Ba6Ag5 (Immm)
functional: r2SCAN
mean net atomic charge of Ba from Bader analysis: 1.07 e
mean net atomic charge of Ag from Bader analysis: -1.28 e

CaAgW2O8 (P-1)
functional: r2SCAN
energy above the convex hull: 32 meV/atom
energy of cohesion: 5.84 eV/atom
ρ_calc: 6.85 g/cm^3
formation energy per atom including spin-orbit coupling: -2.198 eV/atom

NaHg2TcO4 (I-4m2)
functional: r2SCAN+rVV10
Vzz(Na): 0.75 ×10²¹ V/m²
sodium electric field gradient (EFG) asymmetry parameter: 0.00
magnitude of e²qQ/h at the Na site: 1.87 MHz
highest pure quadrupole resonance frequency of sodium: 0.937 MHz
Vzz(Tc): -0.74 ×10²¹ V/m²
technetium electric field gradient (EFG) asymmetry parameter: 0.00

Rb2Pb2TeO6 (C2/m)
functional: r2SCAN
me* (3° from [100]): 0.50 mₑ
b-axis electron effective mass: 0.56 mₑ
effective mass of electrons at an angle of 3° to the normal of the ab plane: 2.0 mₑ

Ag3Te (I4/mmm)
functional: r2SCAN
enthalpy of formation: 0.03 eV/atom

Pd7SnSb2Te2 (I4/mmm)
functional: r2SCAN
cell volume per atom: 20.6 Å^3/atom

TiNi10B3 (Fm-3m)
functional: r2SCAN
Vzz(Ti): 0.00 ×10²¹ V/m²
Vzz(B): 0.04 ×10²¹ V/m²
boron electric field gradient (EFG) asymmetry parameter: 0.00
magnitude of e²qQ/h at the B site: 0.043 MHz
highest pure quadrupole resonance frequency of boron: 0.022 MHz

SrSeS2 (C2/c)
functional: r2SCAN+rVV10
energy above the convex hull: 99 meV/atom
energy of cohesion: 3.85 eV/atom
ρ_calc: 3.49 g/cm^3

Cs3RuCl7 (P4/mbm)
functional: r2SCAN+rVV10
maximum spin moment within an atomic sphere: 1.35 μ_B
energy difference E_non-AM − EAM between the most stable non-altermagnetic and altermagnetic orders: -4.6 meV per magnetic atom

TlAgZn2Cl6 (C2/c)
functional: r2SCAN+rVV10
enthalpy of formation: -1.20 eV/atom

Mg3Au2 (P-3m1)
functional: r2SCAN
product of resistivity and electron mean free path along the least favourable axis: 12.3 ×10⁻¹⁶ Ω m²

SrZrSb (P4/nmm)
functional: r2SCAN+rVV10
enthalpy of formation: -0.88 eV/atom

BaAg2SnF8 (P2/m)
functional: r2SCAN
effective mass of holes in the b direction: 2.7 mₑ
hole effective mass along the c axis: 25 mₑ

Ag2CuInF6 (P21/c)
functional: r2SCAN
occupation n_4d per Ag atom: 10
DOS-weighted average of E − EF over occupied Ag 4d states: -3.15 eV
occupation n_3d per Cu atom: 9.6
DOS-weighted average of E − EF over occupied Cu 3d states: -0.98 eV
occupation n_5s per In atom: 0.5
DOS-weighted average of E − EF over occupied In 5s states: -7.99 eV

Ba3Fe2ScO8 (P2/c)
functional: r2SCAN+U
occupation n_2p per O atom: 5.2
DOS-weighted average of E − EF over occupied O 2p states: -2.33 eV

MnPd6As (P4/mmm)
functional: r2SCAN
net magnetic moment μ: 0.64 μB/atom

orthorhombic LaTiO3 (Pnma)
functional: r2SCAN+U shifted to the HSE06 gap
theoretical excess of the optical onset over the energy gap: 0.18 eV
energy at which direct absorption first reaches 10 per micrometre: 2.34 eV
direct optical absorption coefficient α at λ = 589 nm: 1.4 per μm
η_max of an ideal 0.5 μm thick solar cell (direct transitions only): 18.9 %

CaMg2In5 (I4/mmm)
functional: r2SCAN
imaginary part of the dielectric constant due to interband transitions at 3 eV: 6.4
imaginary part of the dielectric constant due to interband transitions at 5 eV: 2.4

PdSbO4 (P2/c)
functional: r2SCAN
effective mass of electrons in the [101] direction: 0.95 mₑ
effective electron mass at 6° to the [10−1] direction: 5.2 mₑ
b-axis electron effective mass: 7.7 mₑ

Hf3Mo2Pd (Cmmm)
functional: r2SCAN
ε′(633 nm): -2.7
imaginary relative permittivity (2nk) at 633 nm: 18

MnScInF6 (P312)
functional: r2SCAN+U
average QTAIM atomic volume of Mn: 10.4 Å³
average QTAIM atomic volume of Sc: 8.2 Å³
average QTAIM atomic volume of In: 30.8 Å³
average QTAIM atomic volume of F: 17.1 Å³

C16H8Cl3Cu2N4S4Se4 (P-1)
functional: r2SCAN+rVV10
imaginary part of the dielectric constant due to interband transitions at 3 eV: 1.4
imaginary part of the dielectric constant due to interband transitions at 5 eV: 3.6

CaNi2RhB (P4/mmm)
functional: r2SCAN
L* value: 81
redness (a*): 2
CIELAB b*: 7
chroma C*: 7

C18H10Cl2N2O2 (P-1)
functional: r2SCAN + spin-orbit coupling
spin splitting of the valence band: 0.00 meV
valence-band spin-splitting coefficient α: 0.00 eV Å
conduction-band spin splitting Δc: 0.00 meV
spin-splitting coefficient α for conduction electrons: 0.00 eV Å